WC run on Bi2LaAlO6 in R3 finished: calculated Eg^dir = 2.910 eV
MACE-MPA-0+D3(BJ) (machine-learned potential) run on monoclinic CdMnTe2 in No. 8 finished: average volume per atom = 33.3 Å³ per atom
LDA (VWN) run on trigonal MnSeTe in No. 156 finished: calculated band gap Eg = 0.00 eV
HSE06 run on rhombohedral Br6MgTi in No. 148 finished: incompressibility = 22 GPa
PET-OMat-S (machine-learned potential) run on HfTi4C5 in R-3m (remark: without LO-TO splitting) finished: highest optical phonon frequency at Γ = 698 cm^-1
rev-vdW-DF2 run on Pt2Se3 in R-3m finished: calculated band gap Eg = 0.00 eV
PBEsol run on tetragonal FeO4Sb in No. 109 finished: maximum site-projected spin moment = 3.669 μ_B
PET-OMat-S (machine-learned potential) run on tetragonal CuMg2Zr in No. 139 finished: stiffness matrix element C44 = 47.48 GPa, Poisson's ratio (Voigt–Reuss–Hill average) = 0.273, polycrystalline P-wave velocity = 5.096 km/s, transverse elastic wave velocity in the polycrystal = 2.846 km/s, elastic Debye temperature θD = 352.0 K
SevenNet-l3i5 (machine-learned potential) run on FePd4Ni4 in C2/m, -1% biaxial strain in the (100) plane finished: average volume per atom = 12.9 Å³ per atom
r2SCAN run on monoclinic FeSbTe in No. 14 finished: hole effective mass mh* harmonically averaged over directions = 0.713 mₑ
r2SCAN run on rhombohedral Se2Y3 in No. 166, using the In3Se2 cell parameters finished: mean nearest-neighbour (NN) spacing = 2.870 angstrom, ⟨dNN⟩ (Y site, 6-fold coordination) = 3.125 angstrom
TASK run on V5Se2S2 in C2/m, +3.6% biaxial strain in the (001) plane, other dimensions held finished: density of states within about 0.2 eV of the Fermi energy = 0.696 states/eV per atom
r2SCAN+rVV10 run on tetragonal Co2Ta3 in No. 139 finished: average volume per atom = 14.8 Å³ per atom
PBEsol run on MoCo3Si2 in P4/mmm finished: heat of formation = -0.44 eV atom⁻¹
WC run on trigonal MnO6PbW in No. 149, using the BaMnWO6 cell parameters finished: net magnetization = 0.33 μB/atom
LDA (VWN) run on PuTl3 in Pm-3m finished: density of states within about 0.4 eV of the Fermi energy = 1.817 states/eV per atom, maximum site-projected spin moment = 5.238 μ_B